DFT results

Calculations on an N atom (bonded to 2 C and Hf; one of 3 alike) of intact adsorbed Hf(NEtMe)4 on amorphous SiO2 with 4.1 F per nm² (coverage 0.69 per nm²) with r²SCAN+rVV10 (remark: one small patch, and a learned potential made the glass; the surface is metastable, as it has a lower form) yield a bond distance R(N–C) of 1.45 angstrom, a bond distance R(N–Hf) of 2.04 angstrom and a height along the surface normal, measured from the adsorbate-free slab's topmost heavy atom of 1.9 angstrom.

With r²SCAN+rVV10, we obtain for an N atom (bonded to 2 C and Si, and to Hf of the surface) of intact adsorbed SiH3(NEt2) on HfO2(-111) (monoclinic, hydroxylated, 2.3 terminal OH nm⁻² + 2.3 bridging OH nm⁻²) (adsorption density 0.76 nm⁻²) a bond distance R(N–C) of 1.49 angstrom, a bond distance R(N–Si) of 1.86 angstrom, a N(adsorbate)-Hf(surface) bond distance of 2.55 angstrom and a height along the surface normal, measured from the adsorbate-free slab's topmost heavy atom of 0.7 angstrom.

Calculations on an N atom (bonded to 2 C and Hf; one of 2 alike) of intact adsorbed Hf(NMe2)4 on hydroxylated w-ZnO(0001) with a bridging OH coverage of 5.6 nm⁻² (adsorption density 0.92 nm⁻²) with r²SCAN+rVV10 (remark: the slab has an unscreened polarization field; a bond of the surface opens) yield a bond distance R(N–C) of 1.45 angstrom, a bond distance R(N–Hf) of 2.09 angstrom and a height along the surface normal, measured from the adsorbate-free slab's topmost heavy atom of 3.2 angstrom.

With r²SCAN+rVV10, we obtain for an N atom (bonded to 2 C and Ti, and to Ga of the surface; one of 2 alike) of intact adsorbed Ti(NMe2)4 on GaN(10-10) (clean surface) (adsorption density 1.01 nm⁻²) (remark: partly dissociated, with a bond stretched by over 18%) a bond distance R(N–C) of 1.47 angstrom, a bond distance R(N–Ti) of 2.31 angstrom, a N(adsorbate)-Ga(surface) bond distance of 1.96 angstrom and a height along the surface normal, measured from the adsorbate-free slab's topmost heavy atom of 1.9 angstrom.

With DFT (r2SCAN), we obtain for N on C's site next to interstitial N in 4H-SiC (space group P63mc) (4H polytype, charge +1, Cs symmetry) a N-C bond distance at the defect site of 1.386 angstrom, a ⟨d(N–Si)⟩ over 2 Si neighbours of the defect N closest to Si of 1.847 angstrom and a net integrated spin magnetization of 1 Bohr magnetons.

With r²SCAN+rVV10, we obtain for an N atom (in C12H29N3Ta; bonded to C and Ta) of the adsorbed product of the step O-H* + Ta(NtBu)(NEt2)3 → O-Ta(NtBu)(NEt2)2* + HNEt2 on amorphous InGaZnO4 with 6.9 OH per nm² (coverage 0.86 per nm²) (remark: one small patch, and a learned potential made the glass; the surface is metastable, as it has a lower form; the product may have lower forms) a bond distance R(N–C) of 1.44 angstrom, a bond distance R(N–Ta) of 1.77 angstrom and a height along the surface normal, measured from the adsorbate-free slab's topmost heavy atom of 2.2 angstrom.

With r²SCAN+rVV10, we obtain for an N atom (in C10H24N3W; bonded to C and W, and to Al of the surface) of reacted W(NtBu)2(NMe2)2 (split into C10H24N3W (on Al and N) and C2H6N (on Al)) on bare AlN(10-10) (coverage 0.59 per nm²) (remark: other products may be lower) a bond distance R(N–C) of 1.48 angstrom, a bond distance R(N–W) of 1.87 angstrom, a N(adsorbate)-Al(surface) bond distance of 2.00 angstrom and a height along the surface normal, measured from the adsorbate-free slab's topmost heavy atom of 1.8 angstrom.

Calculations on an N atom (bonded to 2 C and Zr) of intact adsorbed Zr(NMe2)4 on MgO(100) (clean surface) (adsorption density 0.71 nm⁻²) with r²SCAN+rVV10 yield a bond distance R(N–C) of 1.45 angstrom, a bond distance R(N–Zr) of 2.11 angstrom and a height along the surface normal, measured from the adsorbate-free slab's topmost heavy atom of 4.7 angstrom.